Q: What does GFN1-xTB (tight binding) give for 2H-WSSe (space group P63mc, No. 186) (under +3% shear between [1-100] and [11-20])?
A: The frequency of the lowest Γ-point optical mode (negative values denote imaginary frequencies) is 22.77 cm⁻¹.

Q: What does PET-MAD-S 1.6 (machine-learned potential) give for InAlAsN (space group Pmm2) (remark: doubtful: it relaxed to a cell whose proportions differ from the given one's by over 8%)?
A: The frequency of the lowest Γ-point optical mode (negative values denote imaginary frequencies) is 104.5 cm⁻¹.

Task: estimate the MACE-MPA-0 (machine-learned potential) result for orthorhombic ordered Ba0.5Ca0.5NbO3 (space group Imm2, No. 44).
Answer: frequency of the lowest Γ-point optical mode (negative values denote imaginary frequencies) -55.24 cm⁻¹

Q: What does SevenNet-l3i5 (machine-learned potential) give for VWCN (space group P3m1)?
A: The frequency of the lowest Γ-point optical mode (negative values denote imaginary frequencies) is 182.7 cm⁻¹.

Task: estimate the PBEsol result for cubic Ta2MoHg (space group Fm-3m, No. 225) (P = 12 GPa).
Answer: frequency of the lowest Γ-point optical mode (negative values denote imaginary frequencies) 131.8 cm⁻¹

Q: What does LDA give for ZrSe (space group P63/mmc)?
A: The frequency of the lowest Γ-point optical mode (negative values denote imaginary frequencies) is 173.5 cm⁻¹.

Q: What does r2SCAN give for TiCo2Al (space group P4/mmm)?
A: The frequency of the lowest Γ-point optical mode (negative values denote imaginary frequencies) is 200.9 cm⁻¹.

Task: estimate the PET-OMat-S (machine-learned potential) result for TiAgAl2 (space group Fm-3m).
Answer: frequency of the lowest Γ-point optical mode (negative values denote imaginary frequencies) 147.5 cm⁻¹

Task: estimate the MACE-MPA-0 (machine-learned potential) result for tetragonal ordered Hg0.5Cd0.5BaO2 (space group P4/mmm, No. 123).
Answer: frequency of the lowest Γ-point optical mode (negative values denote imaginary frequencies) -63.68 cm⁻¹

Q: What does CHGNet 0.3.0 (machine-learned potential) give for a 2D sheet of TlGaSSe?
A: The frequency of the lowest Γ-point optical mode (negative values denote imaginary frequencies) is 26.07 cm⁻¹.

Q: What does PBE give for tetragonal Ca4SnBi (space group P4mm, No. 99)?
A: The frequency of the lowest Γ-point optical mode (negative values denote imaginary frequencies) is 55.40 cm⁻¹.

Task: estimate the r2SCAN result for a 2D sheet of SnI2.
Answer: frequency of the lowest Γ-point optical mode (negative values denote imaginary frequencies) 53.18 cm⁻¹